{"formula": "Tl2SCl4Br2", "sg": "I4/mmm", "xc": "r²SCAN", "V/N [A^3/atom]": 27}